RPBE run on LaMg6Ag4 in P-6m2 finished: adsorption energy of atomic hydrogen at the GGA-RPBE level = -0.54 eV, adsorption energy of CO calculated with the RPBE functional = -1.47 eV, H adsorption energy minus CO adsorption energy (RPBE) = 0.93 eV
r²SCAN run on ZrGeO4 in F-43m finished: magnetic moment per atom = 0.0 μ_B/atom
r²SCAN run on Pd5BiSe2 in I4/mmm, (001) surface finished: OH adsorption energy (r2SCAN) = 1.72 eV, OOH adsorption energy (r2SCAN) = 4.92 eV, r2SCAN adsorption energy difference (OH minus OOH) = -3.198 eV
r²SCAN run on tetragonal HfNbCu in P4/nmm finished: G-modulus = 57 GPa, E-modulus = 152 GPa
HSE run on K2UF6 in P-62m finished: calculated min. direct gap = 3.57 eV, calculated band-gap energy (incl. SOC) = 3.24 eV
vdW-DF3-opt2 run on rhombohedral aluminum monoselenide in R-3m finished: magnetic moment per atom = 0.0 μ_B/atom
r²SCAN+U run on orthorhombic Ho8Cr7WO32 in I222 finished: G-modulus = 52 GPa, E-modulus = 139 GPa
r²SCAN run on orthorhombic K2Hf2O5 in Pnna, (111) surface plane (remark: perhaps lowered by a distortion) finished: specific surface energy = 0.9 J/m²
r²SCAN run on Sc8Sb4Se3 in C2/m finished: mean atomic volume = 24 Å³ per atom
r²SCAN+rVV10 run on hexagonal Nb2Fe3Co in P63/mmc (remark: the magnetic order is undecided) finished: largest atomic magnetic moment = 2.57 μ_B, μ0M = 1.26 T, Fermi-level spin polarization magnitude = 13 %, lowest energy among non-FM spin configurations, referenced to FM = 2 meV per magnetic atom
the study of adsorption in HSE06+D4 (starting from r²SCAN's structures) run on Ba2MoO4 in I4/mmm, (001) surface finished: ΔE_ads(CO) at the HSE06-D4 level = -0.86 eV
r²SCAN+U run on CaNi4O8 in R-3m finished: G-modulus = 59 GPa, E-modulus = 150 GPa
r²SCAN run on monoclinic Ti8CN2 in C2/m finished: heat of formation = -1.0 eV/atom
r²SCAN run on Y4Pt3Ga in Pmm2 finished: heat of formation = -1.2 eV/atom
DD-RSH-CAM, as a correction to r²SCAN+rVV10 run on wurtzite cadmium sulfide in P63mc, (10-10) surface plane, atoms: as cut finished: ionisation energy (DD-RSH-CAM) = 6.07 eV, EA (DD-RSH-CAM) = 3.20 eV; vs expt.: CdS (P63mc): ionisation energy = 7.21 eV, electron affinity = 4.5 eV (n-type)
r²SCAN run on monoclinic RbV3O8 in P21/m finished: mean atomic volume = 14 Å³ per atom